According to r²SCAN+D3(BJ), the (100) surface of La8AuZn2 (C2/m) (9.0 Å film) has a DOS near EF (about ±0.2 eV) of 1.061 states/eV per atom.
At the r²SCAN level, a (110) thin film of LaYInGa (about 8 Å thick, with Tl for the outermost In) shows a DOS near EF (about ±0.2 eV) of 1.077 states/eV per atom.
According to HSE06, the (100) surface plane of SrPdSb (I41md) (11.2 Å film) has a DOS near EF (about ±0.2 eV) of 0.344 states/eV per atom.
At the r²SCAN level, Ba2IrO3 (Immm) shows a DOS near EF (about ±0.2 eV) of 0.269 states/eV per atom.
At the r²SCAN level, the (110) surface plane of CuSn2 (Fm-3m) (11.3 Å film) (remark: doubtful) shows a DOS near EF (about ±0.2 eV) of 0.478 states/eV per atom.
At the PBEsol level, a (001) film of La3Pt3P2 (about 8 Å thick (on the ordered crystal's own axes), with Ag for the outermost Pt) shows a DOS near EF (about ±0.2 eV) of 0.662 states/eV per atom.
According to HSE06, the (110) surface plane of MoRh3Zn2 (P4/mmm) (4.0 Å film) has a DOS near EF (about ±0.2 eV) of 0.544 states/eV per atom.
According to r²SCAN+SOC, the (0001) surface plane of VMo6 (R-3m) (6.3 Å film) has a DOS near EF (about ±0.2 eV) of 0.942 states/eV per atom.
At the PBEsol level, the (11-20) surface plane of Hf4GaSnN2 (P-6m2) (6.4 Å film) shows a DOS near EF (about ±0.2 eV) of 0.568 states/eV per atom.
At the rVV10 level, AgGeSeS2 (C2/m) shows a DOS near EF (about ±0.2 eV) of 0.567 states/eV per atom, a polycrystalline shear modulus in the Voigt-Reuss-Hill approximation of 11.82 GPa, a VRH Young's modulus of 31.33 GPa and a VRH Poisson's ratio of 0.325.
At the r²SCAN level, a (001) film of MgRuO4 (about 8 Å thick ({101} on the underlying tetragonal axes), with Se for the outermost O) shows a DOS near EF (about ±0.2 eV) of 0.426 states/eV per atom, a spin polarization ratio near the Fermi energy of 28.61 % and a largest local magnetic moment (spin contribution) of 1.248 Bohr magnetons.
At the HSE06 level, a (10-10) thin film of Sr2Pt3Zn6 (about 13 Å thick (on the ordered crystal's own axes), with Au for the outermost Pt) shows a DOS near EF (about ±0.2 eV) of 0.355 states/eV per atom.
According to HSE06, orthorhombic PtSi has a DOS near EF (about ±0.2 eV) of 0.179 states/eV per atom.
At the PBEsol level, a (10-10) thin film of MgCu3Zn2 (about 11 Å thick, with Pt for the outermost Cu) shows a DOS near EF (about ±0.2 eV) of 0.333 states/eV per atom.
At the LDA level, a 2D slab of Sn2Te2Se (R-3m) (2 layers) (remark: doubtful: the k-mesh, or the interpolation on it, may be too coarse) shows a DOS near EF (about ±0.2 eV) of 0.436 states/eV per atom.
At the PBEsol level, the (110) surface plane of AgAuSn (F-43m) (13.6 Å film) shows a DOS near EF (about ±0.2 eV) of 0.449 states/eV per atom.
According to PBEsol, a (001) thin film of Ca4LaSe5 (about 15 Å thick ({100} on the underlying cubic axes), with Zn for the outermost Ca) has a DOS near EF (about ±0.2 eV) of 0.136 states/eV per atom.
At the LDA level, Ti2Ni2Zn3 (R-3m) shows a DOS near EF (about ±0.2 eV) of 0.438 states/eV per atom.
According to N12, the (010) surface plane of Ba2CaIn2Sb4 (C2/m) (10.2 Å film) (remark: doubtful) has a DOS near EF (about ±0.2 eV) of 0.386 states/eV per atom.
According to r²SCAN, TaMoN2 (P-3m1) has a DOS near EF (about ±0.2 eV) of 0.390 states/eV per atom and a mean Fermi speed of 6.239 10⁵ m/s.
At the PBEsol+D3(BJ) level, the (100) surface plane of Mg4CuZn (I422) (16.4 Å film) (remark: doubtful) shows a DOS near EF (about ±0.2 eV) of 0.424 states/eV per atom.
According to vdW-DF-cx, Ti2Rh (I4/mmm) has a DOS near EF (about ±0.2 eV) of 0.499 states/eV per atom and a mean Fermi speed of 3.928 10⁵ m/s.
At the SOGGA level, the (10-10) surface plane of Y3NiGa3Sn2 (P-62m) (6.2 Å film) shows a DOS near EF (about ±0.2 eV) of 0.580 states/eV per atom.
According to r²SCAN-L, Nb4Rh (R-3m) has a DOS near EF (about ±0.2 eV) of 0.863 states/eV per atom.
At the HISS level, NiAgCu4 (P-3m1) shows a DOS near EF (about ±0.2 eV) of 0.209 states/eV per atom, a spin polarization ratio near the Fermi energy of 1.58 % and a largest local magnetic moment (spin contribution) of 1.151 Bohr magnetons.
At the r²SCAN+SOC level, the (110) surface plane of TiNbVIr (F-43m) (8.7 Å film) shows a DOS near EF (about ±0.2 eV) of 0.934 states/eV per atom.
According to r²SCAN, the (101) surface of Ti2Rh4Ni2B (I4/mmm) (17.7 Å film) has a DOS near EF (about ±0.2 eV) of 0.805 states/eV per atom.
According to r²SCAN, the (100) surface of Rh8In (I4/mmm) (8.1 Å film) has a DOS near EF (about ±0.2 eV) of 1.687 states/eV per atom.
At the rMS-RPBEl level, a sheet of PtVMoSe6 (Cm) (1 layer) shows a DOS near EF (about ±0.2 eV) of 0.403 states/eV per atom.
At the HSE06 level, the (100) surface plane of NbPd4 (I4/m) (6.2 Å film) shows a DOS near EF (about ±0.2 eV) of 0.524 states/eV per atom.
According to HISS, Zr5VRu4 (P4/mmm) (remark: not the ground state; doubtful) has a DOS near EF (about ±0.2 eV) of 0.371 states/eV per atom.
According to EV93, the (001) surface plane of Y2Pt6Al (C2/m) (18.0 Å film) has a DOS near EF (about ±0.2 eV) of 0.451 states/eV per atom.